AlGeSe (R-3m), holes by r2SCAN + SOC (remark: The undoped crystal's own electrons and holes change the coefficient by 10 μV/K or more up to 10¹⁸ per cm³ at 900 K, and the second set's often at heavier doping and lower temperature too. Those values hang on the gap, and on giving electrons and holes the same relaxation time. r2SCAN usually makes a gap too narrow. HSE06 gives these bands a gap of 1.27 eV) → Seebeck coefficient S at T = 900 K and doping concentration 1e+18 cm⁻³ 515 uV/K, Seebeck coefficient S at T = 900 K and doping concentration 1e+19 cm⁻³ 364 uV/K, Seebeck coefficient S at T = 900 K and doping concentration 1e+20 cm⁻³ 187 uV/K, Seebeck coefficient S at T = 900 K and doping concentration 1e+21 cm⁻³ 58 uV/K
MgHgSe2 (P3m1), holes by r2SCAN + SOC (remark: The undoped crystal's own electrons and holes change the coefficient by 10 μV/K or more up to 10¹⁸ per cm³ at 600 K and up to 10¹⁹ at 900 K, and the second set's often at heavier doping and lower temperature too. Those values, of which some even have their sign reversed, hang on the gap, and on giving electrons and holes the same relaxation time. r2SCAN usually makes a gap too narrow. HSE06 gives these bands a gap of 1.03 eV) → Seebeck coefficient S at T = 900 K and doping concentration 1e+18 cm⁻³ -27 uV/K, Seebeck coefficient S at T = 900 K and doping concentration 1e+19 cm⁻³ 458 uV/K, Seebeck coefficient S at T = 900 K and doping concentration 1e+20 cm⁻³ 291 uV/K, Seebeck coefficient S at T = 900 K and doping concentration 1e+21 cm⁻³ 125 uV/K